{"formula": "reaction Rh(cod)(Cp)* → Rh(cyclo[CCH2CH2CHCHCH2CH2CH])(Cp)* + H* on Rh(211) precovered with 7.9 NH per nm²", "case": "1.78 nm² cell, cod: 1,5-cyclooctadiene", "xc": "harmonic transition-state theory on RPBE//rev-vdW-DF2", "remark": "may be too fast, as any rise to the separated fragments isn't counted; the reactant is unbound in this method, so this means little", "log10 kf(200 °C) in s⁻¹": -6.4, "log10 kf(300 °C) in s⁻¹": -3.1, "log10 kf(400 °C) in s⁻¹": -0.8}
{"formula": "CH2C* → CHC* + H* on Ir(111) precovered with 3.9 N/nm²", "case": "1.03 nm² cell", "xc": "harmonic transition-state theory on RPBE//rev-vdW-DF2", "log10 kf(200 °C) in s⁻¹": -3.8, "log10 kf(300 °C) in s⁻¹": -0.8, "log10 kf(400 °C) in s⁻¹": 1.4, "300 °C reverse rate constant per site at unit coverages, log10(k/s⁻¹)": 6.2}
{"formula": "reaction Ru(C2H4)Cp(CO)2* → RuCp(CO)2* + C2H4* on Ru(0001)", "xc": "harmonic transition-state theory on optB88-vdW//rev-vdW-DF2", "remark": "the same calculation in rev-vdW-DF2 missed its lab check on barriers; a ligand is bound by another atom than usual; an adsorbate's ring lies on the surface, and has nearly left its metal; the path may rise further; only an estimate, as no saddle converged", "log10 kf(200 °C) in s⁻¹": 6.3, "log10 kf(300 °C) in s⁻¹": 7.4, "log10 kf(400 °C) in s⁻¹": 8.1}
{"formula": "reaction Mo((CH3)3CN)2(N(CH3)2)2* → Mo((CH3)3CN)2(N(CH3)2)* + N(CH3)2* on Mo(110) precovered with 11.4 Si per nm²", "case": "1.75 nm² cell", "xc": "harmonic transition-state theory on RPBE//rev-vdW-DF2", "remark": "the surface itself rearranges; may be too fast, as any rise to the separated fragments isn't counted; the reactant is unbound in this method, so this means little", "log10 kf(200 °C) in s⁻¹": 7.7, "log10 kf(300 °C) in s⁻¹": 8.7, "log10 kf(400 °C) in s⁻¹": 9.5}
{"formula": "the reaction Ni(acac)2* + H* → Ni(acac)* + Hacac* on Al-terminated NiAl(100)", "case": "Hacac: acetylacetone (enol), acac: acetylacetonate", "xc": "harmonic transition-state theory on r²SCAN+rVV10//rev-vdW-DF2", "remark": "the same calculation in rev-vdW-DF2 missed its lab check on barriers; the path may rise further; an H atom lies under the surface at this top, so a lower path may exist; the barrier may be far too high, as the path may not begin at the reactant's lowest pose; only an estimate, as no saddle converged", "log10 k_fwd (s⁻¹ per site, unit coverages) at 200 °C": -15.6, "log10 k_fwd (s⁻¹ per site, unit coverages) at 300 °C": -10.5, "log10 k_fwd (s⁻¹ per site, unit coverages) at 400 °C": -7.0, "300 °C reverse rate constant per site at unit coverages, log10(k/s⁻¹)": -8.4}